gaseous Ti(NHMe)(OMe)3⁻, doublet, anion of: trimethoxo(methylamido)titanium
functional: ωB97X-D3(BJ)
minimum Hirshfeld α − β electron population of a single OMe ligand: 0.01
highest Hirshfeld spin population on any one OMe ligand: 0.04

gaseous ZrCl(OMe)3⁺, doublet, cation of: chlorotrimethoxozirconium
functional: ωB97X-D3(BJ)
minimum Hirshfeld α − β electron population of a single OMe ligand: 0.02
highest Hirshfeld spin population on any one OMe ligand: 0.96

gaseous MoCp(OMe)2⁻, triplet, anion of: (cyclopentadienyl)dimethoxomolybdenum
functional: ωB97X-D3(BJ)
minimum Hirshfeld α − β electron population of a single OMe ligand: 0.10
highest Hirshfeld spin population on any one OMe ligand: 0.11